{"formula": "GeS2", "sg": "P4_2/nmc", "case": "Pb substitutional on Ge, substitution level 1/18", "measured": "undoped GeS2 (phase not stated): band gap 3.4 eV", "xc": "PBEsol+D3", "theoretical widest band gap in the vicinity of the Fermi level [eV]": 0.753, "theoretical gap between the highest occupied and lowest unoccupied levels [eV]": 0.753}
{"formula": "Na10CuAgAs4", "sg": "P2/m", "xc": "WC", "remark": "doubtful: it includes the strain energy of another functional's geometry", "E_form [eV per atom]": -0.36}
{"formula": "Cs2AgCuBr3Cl3", "sg": "Fmm2", "xc": "SG4", "theoretical energy band gap [eV]": 0.00}
{"formula": "Hf2Co6B", "sg": "Fm-3m", "case": "(111) facet, d_slab = 4.3 Å", "xc": "PBEsol", "magnetization M [μB/atom]": 0.46}
{"formula": "V2O3F3", "sg": "P1", "case": "Mo substitutional on vanadium (site 1 of 4), substitution level 1/12", "xc": "r2SCAN+rVV10", "remark": "doubtful: it includes the strain energy of another functional's geometry", "substitutional energy [eV]": 1.48}
{"formula": "TiPtAuCu", "sg": "I-4m2", "case": "(100) surface, 5.8 Å film", "xc": "r2SCAN+SOC", "theoretical energy band gap [eV]": 0.00}
{"formula": "V", "sg": "Im-3m", "case": "Ag at a substitutional site, substitution level 1/54", "xc": "PET-MAD-S 1.6 (machine-learned potential)", "substitutional energy [eV]": 0.77}
{"formula": "Hf2TiS2Se4", "sg": "P3m1", "xc": "rev-vdW-DF2", "electronic DOS in a window of about ±0.4 eV centered on the Fermi energy [states/eV per atom]": 0.197}